Calculated properties

La6Mg23Sb (#225); DFT (r2SCAN); unscreened plasma frequency 1.90 eV; vF,rms 2.29 ×10⁵ m/s; ρ·λ 35.7 ×10⁻¹⁶ Ω m²
NbRuGe (#62); DFT (r2SCAN); unscreened plasma frequency 3.10 eV; vF,rms 2.76 ×10⁵ m/s; ρ·λ 15.7 ×10⁻¹⁶ Ω m²; minimum plasma frequency 2.61 eV; maximum plasma energy ħω_p 3.73 eV; ρ0λ along the best axis 12.0 ×10⁻¹⁶ Ω m²
BaPtGa4 (#63); DFT (r2SCAN); unscreened plasma frequency 4.48 eV; vF,rms 7.10 ×10⁵ m/s; ρ·λ 18.3 ×10⁻¹⁶ Ω m²; minimum plasma frequency 3.32 eV; maximum plasma energy ħω_p 5.52 eV; ρ0λ along the best axis 12.0 ×10⁻¹⁶ Ω m²
RuRh4 (I4/m); DFT (r2SCAN); unscreened plasma frequency 8.18 eV; vF,rms 5.45 ×10⁵ m/s; ρ·λ 4.31 ×10⁻¹⁶ Ω m²; minimum plasma frequency 8.05 eV; maximum plasma energy ħω_p 8.41 eV; ρ0λ along the best axis 4.15 ×10⁻¹⁶ Ω m²
Sc7Sn3C2 (Cmmm); DFT (r2SCAN); unscreened plasma frequency 2.19 eV; vF,rms 2.93 ×10⁵ m/s; ρ·λ 31.0 ×10⁻¹⁶ Ω m²; minimum plasma frequency 2.14 eV; maximum plasma energy ħω_p 2.24 eV; ρ0λ along the best axis 29.8 ×10⁻¹⁶ Ω m²
Y6Ir2Sn (#71); DFT (r2SCAN); unscreened plasma frequency 1.67 eV; vF,rms 2.33 ×10⁵ m/s; ρ·λ 45.7 ×10⁻¹⁶ Ω m²; minimum plasma frequency 1.38 eV; maximum plasma energy ħω_p 1.81 eV; ρ0λ along the best axis 36.3 ×10⁻¹⁶ Ω m²
CaIrSn5 (#123); DFT (r2SCAN); unscreened plasma frequency 4.30 eV; vF,rms 7.58 ×10⁵ m/s; ρ·λ 21.3 ×10⁻¹⁶ Ω m²; minimum plasma frequency 4.25 eV; maximum plasma energy ħω_p 4.33 eV; ρ0λ along the best axis 21.3 ×10⁻¹⁶ Ω m²
Sr2Nb5O9 (P4/mmm); DFT (r2SCAN); unscreened plasma frequency 3.09 eV; vF,rms 5.72 ×10⁵ m/s; ρ·λ 29.9 ×10⁻¹⁶ Ω m²; minimum plasma frequency 1.33 eV; maximum plasma energy ħω_p 3.66 eV; ρ0λ along the best axis 21.4 ×10⁻¹⁶ Ω m²
Nb12PtSn3 (#47); DFT (r2SCAN); unscreened plasma frequency 2.19 eV; vF,rms 1.81 ×10⁵ m/s; ρ·λ 20.8 ×10⁻¹⁶ Ω m²; minimum plasma frequency 1.77 eV; maximum plasma energy ħω_p 2.39 eV; ρ0λ along the best axis 18.1 ×10⁻¹⁶ Ω m²
Ba2InSi (#38); DFT (r2SCAN); unscreened plasma frequency 1.80 eV; vF,rms 3.08 ×10⁵ m/s; ρ·λ 52.4 ×10⁻¹⁶ Ω m²; minimum plasma frequency 0.82 eV; maximum plasma energy ħω_p 2.25 eV; ρ0λ along the best axis 36.0 ×10⁻¹⁶ Ω m²
Ti5MnCo6 (Cmmm); DFT (r2SCAN); unscreened plasma frequency 2.92 eV; vF,rms 3.09 ×10⁵ m/s; ρ·λ 19.5 ×10⁻¹⁶ Ω m²; minimum plasma frequency 2.85 eV; maximum plasma energy ħω_p 3.01 eV; ρ0λ along the best axis 18.2 ×10⁻¹⁶ Ω m²
ScZn2Al2 (I4/mmm); DFT (r2SCAN); unscreened plasma frequency 4.34 eV; vF,rms 6.84 ×10⁵ m/s; ρ·λ 20.6 ×10⁻¹⁶ Ω m²; minimum plasma frequency 2.96 eV; maximum plasma energy ħω_p 4.88 eV; ρ0λ along the best axis 16.8 ×10⁻¹⁶ Ω m²